ordered Ti2Mo0.5W0.5Ni (P4/mmm)
functional: r2SCAN
bulk modulus B: 176 GPa

Ga2Ni4YLa (P-6m2)
functional: HSE06
DOS within ~0.2 eV of EF: 0.462 states/eV per atom
Voigt–Reuss–Hill shear modulus: 36.49 GPa
VRH-averaged elastic modulus E: 96.95 GPa
c11: 181.6 GPa
c12: 87.30 GPa
c13: 52.60 GPa

Ni5Ti (Cmmm), -0.75% biaxial strain in the (001) plane
functional: HSE06
cell volume per atom: 11 Å^3/atom

CrAs2Se6 (R3), +2.4% biaxial strain in the (0001) plane
functional: r²SCAN+rVV10
net spin moment: 0.2 μB per atom